Simulation summary

Formula	Symmetry	Case	Functional	Remark	Smallest-magnitude principal value of the ²⁷Al hyperfine tensor [MHz]	Aluminum-27 A-tensor principal value ranked second by magnitude [MHz]	Principal ²⁷Al hyperfine coupling of largest magnitude [MHz]
alpha-Al2O3	-	La_{Al}-F_{O} associate, charge 0, spin 1/2, about C1 symmetry, nucleus: Al with 5 O at 1.81 to 2.03 Å, with the most spin	HSE06 hybrid DFT	this charge is never the stable one; the isotropic part lacks core polarization	651	652	744
wurtzite AlN	-	Fe_{Al}, charge 0, spin 5/2, about C3v symmetry, nucleus: Al with 4 N at 1.88 to 1.90 Å, 3.09 Å from the atom with the most spin, mean of 3 alike	HSE06 hybrid DFT	the isotropic part lacks core polarization	0.75	1.20	3.04
ordered Hf0.5Zr0.5O2	Pc	W_{Hf}-Al_{Hf} associate, polar orthorhombic phase, Hf and Zr in alternate (001) planes, charge -2, spin 3/2, about C1 symmetry, nucleus: Al with 6 O at 1.87 to 2.12 Å, part of the defect, 3.71 Å from the atom with the most spin	HSE06 hybrid DFT	the isotropic part lacks core polarization	1.09	1.25	2.53
monoclinic ZrO2	P21/c	Al on Zr's site next to Hf on Zr's site, charge 0, spin 1/2, about C1 symmetry, nucleus: Al with 6 O at 1.85 to 2.11 Å, part of the defect, 2.11 Å from the atom with the most spin	HSE06 hybrid DFT	a lower, rearranged state exists; the isotropic part lacks core polarization	-13.2	-15.7	-15.8